DFT results

formula  symmetry  case  method  remark  result
otherwise H-terminated diamond(110)  -  reaction BH2* → BH* + H* (decomposition of an adsorbed fragment; the group's H moves to a surface C atom that is bonded to its site) at two bonded surface atoms (C-BH2 and bare C), in-plane supercell area of 1.07 nm²  r²SCAN+rVV10  this method missed its lab check on barriers; other bonds change too; the surface rearranged as it relaxed  barrier height ΔE‡ 1.24 eV; reverse barrier 1.03 eV
Pb at the bcc Mo Σ9 (114)[1-10] symmetric tilt GB  -  substituted for Mo where the boundary is most open, one solute atom per 0.84 nm² of grain boundary  r2SCAN meta-GGA  this method missed its lab check  energy of the segregated solute minus that of the solute on a substitutional site in bulk Mo -1.90 eV
β-Si3N4(0001) (F: 6.0 nm⁻², NH: 6.0 nm⁻²)  -  etch step (*N)2SiF2 + H2O(g) → (*N)SiF2(OH) + *NH (H2O breaking the Si-N back bond; once the site has reacted with 1 HF; the site also has a dative bond to *NH2), simulation cell of 1.50 nm²  transition-state theory on HSE06-D3(BJ)//r²SCAN+rVV10  r2SCAN+rVV10 missed its lab check on barriers; a higher saddle may lie on the way; a lower path may exist  common logarithm of the rate in s⁻¹ per empty site for crossing the barrier from the gas at 1 Torr and 25 °C -12.9; common logarithm of the rate in s⁻¹ per empty site for crossing the barrier from the gas at 1 Torr and 250 °C -6.8; common logarithm of the rate in s⁻¹ per empty site for crossing the barrier from the gas at 1 Torr and 600 °C -3.6; log10 of the rate constant in s⁻¹ for passage from the adsorbed state through the TS at 25 °C -8.6; log10 of the rate constant in s⁻¹ for passage from the adsorbed state through the TS at 250 °C -0.4; log10 of the rate constant in s⁻¹ for passage from the adsorbed state through the TS at 600 °C 3.9
(0001) face of ruthenium with 25% of its hcp hollows filled by oxygen in a 2×2 superstructure  -  N atom (bonded to H, C and Si; donating an H bond to O; one of 2 alike) of intact adsorbed SiH2(NHtBu)2, 0.57 nm⁻² coverage  r²SCAN ΔSCF on r²SCAN+rVV10 geometries  its lab check passed, but had no case like this; at best metastable, as a reacted form is lower  N 1s binding energy (referenced to the Fermi level, calibrated to one measured line) 397.80 eV
gas-phase protolysis Rh(EtCp)(chd) + N2H4 → Rh(NH2NH)(chd) + EtCpH  -  EtCpH: 1-ethylcyclopentadiene, chd: 1,3-cyclohexadiene  ωB97X-D3(BJ)  -  length of the reacting Rh–C bond in the first reactant 2.21 Å; Mayer bond order (MBO) of the reactive Rh–C bond in the first reactant 1.84; net charge on the Rh atom in reactant 1 by Hirshfeld partitioning 0.33 e; length of the reacting H–N bond in the second reactant 1.02 Å; H–N Mayer bond order in the second reactant (reacting bond) 0.99
ordered Hf0.5Zr0.5O2  Pc  hydrogen-aluminum pair (H_i–Al_Zr), polar orthorhombic phase, Hf and Zr in alternate (001) planes, charge +1, spin 1/2, about C1 symmetry, nucleus: Al with 5 O at 1.85 to 1.97 Å and 1 H at 2.13 Å, part of the defect, 2.52 Å from the atom with the most spin  HSE06 hybrid DFT  a lower, rearranged state exists  ²⁷Al quadrupolar coupling constant 5.40 MHz; EFG asymmetry (Vxx − Vyy)/Vzz 0.05; net unpaired spin inside the atomic Voronoi polyhedron -0.001 electrons; spin-up minus spin-down s occupation in the atom's PAW sphere -0.001 electrons; spin-up minus spin-down p occupation in the atom's PAW sphere -0.001 electrons
V_O–2F complex near the Al2O3/As-terminated In0.5Ga0.5As(001) interface  -  located 1.0 Å into the amorphous Al2O3 film from interface 1, the upper As-terminated (001) In0.5Ga0.5As surface  HSE06 hybrid DFT  one site in one model; includes a wider rearrangement of the stack; not checked against measurements  binding energy (positive if bound) relative to 2 separate atoms of interstitial F 4.9 Å into the amorphous Al2O3 (Fermi level at the VBM of In0.5Ga0.5As) 2.74 eV; binding energy (positive if bound) relative to 2 separate atoms of interstitial F 4.9 Å into the amorphous Al2O3 (Fermi level at mid-gap of In0.5Ga0.5As) 2.22 eV; binding energy (positive if bound) relative to 2 separate atoms of interstitial F 4.9 Å into the amorphous Al2O3 (Fermi level at the CBM of In0.5Ga0.5As) 1.70 eV
InAs  F-43m  fully relaxed (110)[001] shear deformation  r2SCAN meta-GGA  -  relative volume change at 21% shear strain -0.1 %; relative volume change at 24.5% shear strain -0.3 %; relative volume change at 26.2% shear strain -0.5 %; relative volume change at 27.1% shear strain -0.7 %; relative volume change at 28% shear strain -1.4 %
atomic O adsorbed on Al/Rh-terminated RhAl(110) precovered with 6.9 Al(CH3) per nm²  -  1.01 nm² cell  r²SCAN+rVV10//rev-vdW-DF2  the same calculation in rev-vdW-DF2 missed its lab check on clean surfaces; an adsorbed state may be short-lived  formation energy with H2O(g) and H2(g) as reference states 0.72 eV; adsorption energy difference from the bare surface (positive if weaker) 1.31 eV
perovskite KNbO3  -  (110) film at -2% biaxial strain, space group Amm2, pseudocubic axes a ≤ b  PBEsol on r²SCAN+rVV10 geometries  this method missed its lab check  a-axis high-frequency permittivity ε∞ 5.37; ε∞ along b 5.37; ε∞ along c 5.98
rocksalt PbSe  -  zirconium substitutional on lead (Zr_Pb), optimal growth conditions for doping, Zr at -2.05 eV and Pb at 0 eV on a chemical-potential scale where the pure elements are 0  r²SCAN+rVV10 with HSE06 band edges + a hydrogenic model with r²SCAN's band mass  not checked against measurements  formation energy at the VBM for charge state +1 -0.29 eV; formation energy at the VBM for charge state 0 0.42 eV
InP  F-43m  interstitial H at the In core of the 60° perfect dislocation, Burgers vector 1/2⟨110⟩, line along ⟨110⟩, glide plane (111), core structure: glide set, with a 5/7 ring and a single period, one defect per 16.7 Å of line  r2SCAN meta-GGA  -  nearest-neighbor distance of H at the dislocation core, charge state +1 1.43 Å; Löwdin charge on H at the dislocation core in charge state +1 0.01 e; distance r from the core center, most stable site, charge state +1 3.1 Å; Voronoi excess volume, before segregation, of its most favourable core site at charge +1 7.9 %
decomposition of surface-bound SiCl4 to surface-bound SiCl3 and Cl on Si-terminated MnP-type RhSi(011) (b < a < c) bearing a Rh precoverage of 20.2 per nm²  -  in-plane cell area 1.58 nm²  harmonic transition-state theory on optB88-vdW//rev-vdW-DF2  the same calculation in rev-vdW-DF2 missed its lab check on clean surfaces' barriers; the saddle is mainly another motion than the bond's breaking; may be too fast, as any rise to the separated fragments isn't counted  base-10 logarithm of the forward reaction rate constant in s⁻¹ at 200 °C 10.7; base-10 logarithm of the forward reaction rate constant in s⁻¹ at 300 °C 11.0; base-10 logarithm of the forward reaction rate constant in s⁻¹ at 400 °C 11.3; log₁₀ of the surface reaction probability per collision from the gas phase at 300 °C 0.0
the reaction Ir(C2H4)2(acac)* → Ir(C2H4)2* + acac* on Ir(211) precovered with 7.7 NH per nm²  -  1.82 nm² cell, acac: acetylacetonate  rev-vdW-DF2  this method missed its lab check on clean surfaces' barriers; the barrier may be far too high, as the path may not begin at the reactant's lowest pose; DFT didn't follow the whole path  Ea from the adsorbed reactant 1.03 eV; transition-state level on the energy profile, with the gas-phase reactant as zero -0.42 eV
2H-WSe2 (P63/mmc) with Ti on 12.5% of the W sites (2.0×10²¹ cm⁻³)  -  bulk layered crystal, periodic array of neutral dopants, at the undoped r2SCAN+rVV10 lattice, no spin-orbit coupling  r²SCAN on r²SCAN+rVV10 geometries  not checked against measurements; its carriers are neither clearly free nor bound  ΔEC on doping, lowest sublevel of the split edge 0.080 eV; spectral weight of the lowest level of the split conduction band edge 65 %; energy of the second-lowest split conduction-band-edge level in the doped crystal relative to the undoped edge 0.278 eV; spectral weight carried by the second-lowest level arising from the conduction-band-edge splitting 23 %
gas-phase reaction Al(CH3CH(CH3)O)(CH3)2 + CF3 → Al(CH3C(CH3)O)(CH3)2 + CHF3, an abstraction  -  -  PBE0-D3(BJ)//ωB97X-D3(BJ)  the same calculation in ωB97M-V missed its lab check on activation energies  ΔH‡(298 K) relative to separated reactants on the doublet surface -3.8 kJ/mol
surface reaction N(CH3)2(a) → CH3NCH2(a) + H(a) on the Si termination of NbSi2(10-12) in the presence of 13.7 preadsorbed Si atoms per nm²  -  in-plane cell area 1.53 nm²  r²SCAN+rVV10//rev-vdW-DF2  the same calculation in rev-vdW-DF2 missed its lab check on clean surfaces' barriers; the surface itself rearranges; the layer rearranges into a lower form than its reference; the layer has a lower arrangement that the search missed  reverse activation barrier from the separately adsorbed products 1.39 eV
elementary step CH3C(CH2)NH2* → CH2C(CH2)NH2* + H* on the Al/Cu-terminated η2-CuAl(001) surface, with cell axes ordered b < c < a  -  -  r²SCAN+rVV10//rev-vdW-DF2  not checked against measurements  reaction energy at infinite separation of the adsorbed species 0.27 eV
initially unpassivated, dimerized germanium (100) in the buckled p(2×2) structure, after adsorbing 6.3 sulfur atoms per nm²  -  surface area of 1.28 nm² per cell  r²SCAN+rVV10  a rebuilt layer, which a real surface needn't reach; this method missed its lab check on level shifts  E_VBM − E_vac for the upper half of the slab -5.54 eV; conduction band minimum of the slab's upper half relative to vacuum -5.16 eV
W/o-ZrO2/W stack in short circuit ((001)-oriented Pca2_1 film, (110)-oriented metal)  -  8 cation planes thick, bcc W strained to fit the film, abrupt single-domain model, polarization counted from cubic fluorite, with 1/2 O added for each outermost cation at its top interface, polarized toward the top interface  LDA on r²SCAN+rVV10 geometries  not checked against measurements; includes any change in the interface's reconstruction  excess-oxygen formation energy at the initially stoichiometric interface (uncorrected, chemical potential set by O2 at 0 K) -4.52 eV per O added
Si0.5Ge0.5(100)-(2×1):Cl (one Cl per dimer atom)  -  etch step (*Ge)(*Si)(*SiCl)GeCl + H(g) → (*Ge)(*Si)GeHCl + *SiCl• (H• breaking the Ge-Si dimer bond, from the Ge side), at a site with one Ge that starts bonded to Cl at 2.16, Si at 2.41, Si at 2.47 and Ge at 2.44 Å, whose 2.47 Å bond breaks, 1.22 nm² cell  HSE06-D3(BJ)//r²SCAN+rVV10  not checked against measurements; one random arrangement of the alloy  reaction energy from separated reactants to product -1.18 eV
the reaction CH3C(CH)N* → CH2C(CH)N* + H* on Co/Si-terminated CoSi2(110)  -  -  RPBE//rev-vdW-DF2  -  Ea from the adsorbed reactant 1.11 eV
GaN (hexagonal, P63mc) with 6.25% Zr occupancy on the Ga site (2.7×10²¹ cm⁻³)  -  periodic neutral impurities, r2SCAN lattice of the undoped host, spin-orbit coupling neglected  r2SCAN meta-GGA  the same calculation in HSE06 missed its lab check; dopant states pin the Fermi level, so the carrier count is an estimate  conductivity effective mass along c (pristine host, rigid-band model, same electron density) 0.488 m0; optical effective mass normal to c of the undoped host at the same electron density in the rigid-band approximation 0.548 m0
polar orthorhombic (Pca21) HfO2 with Sr on 6.25% of the cation sites and Mo on 6.25% of the cation sites  -  stress-free, one quasi-random Hf28Sr2Mo2O64 cell, uniform polarization reversal with oxygen crossing the cation planes, through Pbcm  DFT-LDA  the same calculation in r2SCAN+rVV10 missed its lab check; real films switch at far lower fields  intrinsic switching field from the maximum slope of the energy path, forward 17.7 MV/cm; intrinsic coercive field from the maximum slope of the switching path, backward 17.5 MV/cm
In-on-Al substitutional defect near the amorphous Al2O3/amorphous InGaZn4O7 heterointerface  -  1.7 Å from interface 2 in a-Al2O3, coordinated by 5 O  TASK  one site in one model; shallow levels aren't counted  lowest-formation-energy charge state across the whole amorphous InGaZn4O7 band gap 0.00 e
an As vacancy with added 2 F near the interface of Al2O3 on Ga-terminated GaAs(001)  -  1.7 Å into the GaAs from interface 1, the upper cation-terminated (001) face of GaAs against Al2O3  r2SCAN meta-GGA  one site in one model; includes a wider rearrangement of the stack; not checked against measurements  energy released on binding 2 free F atoms at constant charge -1 10.23 eV
SiO2  -  primary Si recoil, α-quartz structure, PKA coordinated by 4 O, 180-atom supercell, T = 0 K, recoil direction ~3° from [11-20] and 56° from the direction to a bonded neighbor, impact parameter 0.3 Å to the Si atom 4.9 Å ahead, single trajectory at a PKA energy of 42.8 eV  r²SCAN molecular dynamics  -  final number of oxygen vacancies (V_O) 0.00; final number of silicon vacancies (V_Si) 1; number of surviving interstitials, off-site atoms and antisites 6; N_repl (same-species replacements) 0.00; final distance of the primary recoil atom from its original lattice site 3.8 Å
KTaO3 (perovskite, 8 f.u. cell, 2 Na in place of K)  -  one stress-free SQS supercell, P4/mmm symmetry, apc ≤ bpc ≤ cpc  DFT-LDA  the same calculation in PBEsol on the r2SCAN+rVV10 structure missed its lab check  a-axis high-frequency permittivity ε∞ 5.41; ε∞ along b 5.41; ε∞ along c 5.41
hydroxylated monoclinic ZrO2(-111), with 4.5 bridging OH per nm²  -  Zr atom (in C4H12N2Zr; bonded to 2 N, and to 4 O of the surface) of the adsorbed product of the step O-H* + O-Zr(NMe2)3* → (O)2Zr(NMe2)2* + HNMe2 (earlier: Zr(NMe2)4 binds at O-H and loses NMe2 as HNMe2), coverage 0.75 per nm²  r²SCAN+rVV10  the product may have lower forms  shortest Zr–N bond length 2.07 Å; longest Zr-N bond distance 2.24 Å; shortest Zr–O_surf bond distance 1.92 Å; longest Zr–O bond length to the surface 2.50 Å; height z (z = 0 at the top heavy atom of the adsorbate-free surface) 0.7 Å
amorphous In-Ga-Zn oxide (In:Ga:Zn = 10:1:1)  -  Ga atom (with a share of the trapped electrons; neighbours O at 1.84, 1.86 and 1.94 Å; nearest metal In at 2.76 Å; 1.69 Å from the defect) at an O vacancy (charge 0; the missing O was bonded to 2 In, 1 Ga and 1 Zn; nearest metals In at 1.4 Å, Ga at 1.7 Å, In at 2.5 Å, Zn at 2.6 Å and In at 3.5 Å)  HSE06 on r²SCAN geometries  such values missed their lab check; a learned potential made the glass  ⁷¹Ga quadrupolar coupling constant C_Q 19.3 MHz; electric-field-gradient (EFG) asymmetry η 0.18
the gas-phase protolysis Si(CH3)3(N(CH3)2) + CH3SH → Si(CH3)2(N(CH3)2)(SCH3) + CH4  -  -  ωB97X-D3(BJ)  -  length of the reacting Si–C bond in the first reactant 1.87 Å; Mayer bond order (MBO) of the reactive Si–C bond in the first reactant 1.13; net charge on the Si atom in reactant 1 by Hirshfeld partitioning 0.41 e; length of the reacting H–S bond in the second reactant 1.34 Å; H–S Mayer bond order in the second reactant (reacting bond) 0.98
single Ta adatom at an A step (with a square microfacet) of Pt(111)  -  -  transition-state theory on RPBE with PBEsol's prefactor  the same calculation in r2SCAN+rVV10 missed its lab check on barriers; the adatom is metastable, as it's lower once it enters or rearranges the surface  single-path hop rate of a step-attached adatom along the step foot at 25 °C 0.00032 s⁻¹; single-path hop rate of a step-attached adatom along the step foot at 100 °C 0.53 s⁻¹; single-path hop rate of a step-attached adatom along the step foot at 250 °C 2500 s⁻¹; single-path hop rate of a step-attached adatom along the step foot at 400 °C 270000 s⁻¹